First-principles data

- Bi2Pd9Hf (space group No. 123), neutral antisite Bi on the Pd sublattice (BiPd) (site 1 of 4), 24-atom cell: rMS-RPBEl density of states within about 0.4 eV of the Fermi energy 0.693 states/eV per atom
- Li3CeSb2 (space group P-3m1), (10-10) surface, 7.9 Å film: PBEsol+SOC surface energy γ 1.00 J m⁻²
- Ta2Hf2S3Se5 (space group No. 6): r2SCAN+D3(BJ) cell parameter a 6.124 Å, unit-cell parameter b 3.559 Å, lattice constant c 12.35 Å, theoretical density 7.463 g/cm³, ⟨d_NN⟩ 2.549 Å, lattice angle β of the conventional cell 90.13 °
- BiSrO2Br (space group No. 11), substitutional Ti impurity at the Bi site (TiBi), 1 in 6: DFT (r2SCAN) (remark: doubtful) calculated max. energy gap near E_F 2.024 eV
- (1 1 0) ZrNH surface (space group No. 216), 8.8 Å film: DFT-PBEsol surface energy γ 1.47 J m⁻²
- (11-20) Zr3C2 surface (space group No. 166), 5.0 Å film: DFT (r2SCAN) ⟨d_NN⟩ 2.171 Å, separation of the film's two opposite outermost atomic planes 3.143 Å, shortest interatomic distance d_min 2.089 Å
- SrZn2Al6 (space group P4/mmm): DFT (r2SCAN) cell parameter a 4.103 Å, lattice constant c 9.854 Å
- CdIn2O4 (space group I41/amd), Ca substituting for Cd, 1 in 4: DFT-PBEsol ΔE_sub -3.94 eV
- Bi2SbTe4 (space group Imma): DFT (r2SCAN) cell volume per atom 35.4 Å^3/atom
- Pt5Ge (space group No. 12), neutral vacancy on the Pt sublattice (VPt) (next to 2 Ge and 10 Pt), 36-atom cell: MS-PBEl density of states within about 0.4 eV of the Fermi energy 0.783 states/eV per atom
- Pd2Ti (space group No. 139), substitutional Cd impurity at the Pd site (CdPd), 1 in 18: r2SCAN+rVV10 density of states within about 0.4 eV of the Fermi energy 0.548 states/eV per atom
- OsK2RbO4 (space group No. 119): DFT (r2SCAN) formation energy -1.50 eV per atom
- (1 0 0) Pd3Ca2 surface (space group No. 127), 14.0 Å film: hybrid DFT (HSE06) calculated band gap 0.00 eV
- Cu2AuSiS4 (space group No. 121): MACE-MPA-0 (machine-learned potential) bulk elastic modulus 75 GPa
- La3MgBa3Se8 (space group No. 166), neutral vacancy on the Se sublattice (VSe) (6-fold site), 30-atom cell: DFT (r2SCAN) density of states within about 0.4 eV of the Fermi energy 0.314 states/eV per atom
- (1 0 1) GaZnZr4 surface (space group No. 124), 8.2 Å film: r2SCAN+SOC calculated band gap 0.00 eV